Computed values

The band of the Hf-O stretch of O bonded to Hf and O (mixed with the bend of OH bonded to Hf and Si; 2 modes per cell) at the reacting site after the step O-HfCl3* + H2O2 → O-HfCl2(OOH)* + HCl (earlier: HfCl4 binds at O-H and loses Cl as HCl) on α-cristobalite SiO2(101) with 4.9 single silanols per nm² (1.6 nm² cell) was studied in r2SCAN+rVV10 (remark: the product may have lower forms; less sure, as it couples to atoms that were held), where its contribution of the assigned motion to the band equals 43 %.